Calculated properties

Task: estimate the DFT-PBEsol result for Au substituting for Ag in AgBC4N4 (P-43m) (1 in 4).
Answer: substitutional energy 0.94 eV

Q: What does DFT-r2SCAN give for a sulfur atom occupying an arsenic lattice site (site 4 of 5) in GaIn3As4 (Amm2) (1 in every 16 substituted)?
A: The substitutional energy is 0.06 eV.

Task: estimate the DFT-PBEsol result for a chromium atom occupying a nickel lattice site (site 1 of 3) in Ni5Mg3O8 (R-3m) (1 in every 10 substituted) (remark: not the ground state; doubtful: the cells may be in different spin or electronic states, so their differences needn't come from the stated change).
Answer: substitutional energy -1.07 eV

Q: What does LAK give for a phosphorus atom occupying a nitrogen lattice site in ZnBa3N2O (P4/mmm) (1 in every 8 substituted) (remark: doubtful: it includes the strain energy of another functional's geometry)?
A: The substitutional energy is -0.48 eV.

Task: estimate the optB86b-vdW result for a germanium atom occupying a nitrogen lattice site (site 3 of 4) in In3N2P (P1) (1 in every 8 substituted) (remark: doubtful: it includes the strain energy of another functional's geometry).
Answer: substitutional energy 0.85 eV

Task: estimate the MACE-MPA-0 (machine-learned potential) result for a selenium atom occupying an oxygen lattice site in rutile RuO2 (1 in every 16 substituted).
Answer: substitutional energy 3.04 eV

Task: estimate the MACE-MPA-0+D3(BJ) (machine-learned potential) result for a copper atom occupying a magnesium lattice site in MgCaS2O8 (P-3m1) (1 in every 6 substituted).
Answer: substitutional energy 5.58 eV

Q: What does r2SCAN+SOC give for a tantalum atom occupying a platinum lattice site (site 1 of 2) in D0c AlPt3 (1 in every 24 substituted)?
A: The substitutional energy is -0.65 eV.

Q: What does rMS-RPBEl give for a mercury atom occupying an aluminum lattice site (site 2 of 2) in D022 Al3Nb (I4/mmm) (1 in every 27 substituted) (remark: doubtful: it includes the strain energy of another functional's geometry)?
A: The substitutional energy is 0.92 eV.

Q: What does DFT-PBEsol give for a copper atom occupying a silicon lattice site in thortveitite-type Y2Si2O7 (1 in every 6 substituted)?
A: The substitutional energy is 10.36 eV.

Q: What does r2SCAN+D3(BJ) give for Cl substituting for Ga in hexagonal GaTe (P63/mmc) (1 in 16) (remark: doubtful: it includes the strain energy of another functional's geometry)?
A: The substitutional energy is 0.92 eV.

Task: estimate the DFT-HSE06 result for Cr substituting for Si in Ni3Si (Pm-3m) (1 in 8) (remark: doubtful: it includes the strain energy of another functional's geometry).
Answer: substitutional energy 0.96 eV

Q: What does DFT-HSE06 give for P substituting for Bi in LaGaSbBi (P21) (1 in 8) (remark: doubtful: it includes the strain energy of another functional's geometry)?
A: The substitutional energy is 0.19 eV.

Q: What does PET-OMAD-S (machine-learned potential) give for a zinc atom occupying an aluminum lattice site (next to 10 Al and 2 Ni) in Al3Ni (Pmmm) (1 in every 24 substituted)?
A: The substitutional energy is -0.14 eV.

Task: estimate the r2SCAN+SOC result for Zr substituting for Nb in HfNb2Mo3 (P4/mmm) (1 in 8) (remark: doubtful: it includes the strain energy of another functional's geometry).
Answer: substitutional energy 0.57 eV

Q: What does r2SCAN+rVV10 give for Cs substituting for K in K2HfH6 (P-62m) (1 in 12) (remark: doubtful: it includes the strain energy of another functional's geometry)?
A: The substitutional energy is 0.53 eV.